First-principles data

Sn4HfS4Se6 (space group P3m1) by SCAN (remark: doubtful: it includes the strain energy of another functional's geometry) -> ΔHf -0.6 eV per atom
ordered Si0.5Ge0.25Sn0.25 (space group P3m1) by PET-OMAD-S (machine-learned potential) -> ΔHf 0.1 eV per atom
Pb4CdTe5 (space group I4/mmm) by r²SCAN+rVV10 (remark: doubtful: it includes the strain energy of another functional's geometry) -> ΔHf -0.5 eV per atom
Ga8P3As4Sb (space group Pm) by PBEsol -> ΔHf -0.3 eV per atom
K2CaMg2Te4 (space group C2/m) by r2SCAN -> ΔHf -1.4 eV per atom
LuAu4Sn (space group P6/mmm) by HSE06 -> ΔHf -0.4 eV per atom
Ti3Nb3Ir2 (space group R32) by MACE-MPA-0 (machine-learned potential) -> ΔHf -0.5 eV per atom
PtPdNi2Si2 (space group P4mm) by rev-vdW-DF2 -> ΔHf -0.6 eV per atom
ZrIrIn5 (space group P4/mmm) by PBEsol -> ΔHf -0.2 eV per atom
Cu2AuAg6Sn3 (space group C2/m) by PET-OMAD-S (machine-learned potential) -> ΔHf 0.0 eV per atom
HfTa2Ge2Si4 (space group C222) by AM05 (remark: doubtful: it includes the strain energy of another functional's geometry) -> ΔHf -0.5 eV per atom
SiGeO4 (space group P1) by LDA (remark: doubtful: it includes the strain energy of another functional's geometry) -> ΔHf -2.5 eV per atom
Pb3Hf2O7 (space group I4/mmm) by LDA (remark: doubtful: it includes the strain energy of another functional's geometry) -> ΔHf -2.5 eV per atom
Ba2Zn2SiGa (space group P-6m2) by PET-MAD-S 1.6 (machine-learned potential) -> ΔHf -0.4 eV per atom
Ga3AlInBi3Sb2 (space group P1) by PBEsol+D3 (remark: doubtful: it includes the strain energy of another functional's geometry) -> ΔHf 0.0 eV per atom
HfSc3In4 (space group I4/mmm) by optB88-vdW (remark: doubtful: it includes the strain energy of another functional's geometry) -> ΔHf -0.4 eV per atom
ordered Zr0.5Ti0.5V5 (space group C2/m) by MS1 (remark: doubtful: it includes the strain energy of another functional's geometry) -> ΔHf 0.1 eV per atom
Zn2HgS3 (space group I212121) by MACE-MPA-0 (machine-learned potential) -> ΔHf -0.4 eV per atom
Cd2Pb3S3Se2 (space group Imm2) by PBEsol -> ΔHf -0.4 eV per atom
InCu2Sb (space group R-3m) by PET-OMat-S (machine-learned potential) -> ΔHf 0.2 eV per atom
YAgSeS (space group P3m1), superlattice period 2 + 2 by PET-OMAD-S (machine-learned potential) -> ΔHf -1.3 eV per atom
TiNb3B4 (space group Cm) by MS-PBEl -> ΔHf -0.8 eV per atom
ordered In2Se1.5S1.5 (space group Cm) by r²SCAN+D3(BJ)-ATM -> ΔHf -0.7 eV per atom
Ti6GaSi (space group Pm-3) by SG4 -> ΔHf -0.4 eV per atom